Simulation summary

According to r²SCAN+U, Sr2Mn3(HPO4)2(PO4)2 (P21/c) has a manganese 3d occupation number per atom of 5.2, a normalized first moment of the occupied Mn 3d projected density of states about the VBM of -2.16 eV, a hydrogen 1s occupation number per atom of 0.4, a normalized first moment of the occupied H 1s projected density of states about the VBM of -9.12 eV, a phosphorus 3p occupation number per atom of 1.1 and a normalized first moment of the occupied P 3p projected density of states about the VBM of -6.26 eV.

At the r²SCAN+rVV10 level, NbI5 (No. 14) shows a niobium 4d occupation number per atom of 3.9, an iodine 5p occupation number per atom of 5.1 and a normalized first moment of the occupied I 5p projected density of states about the VBM of -2.07 eV.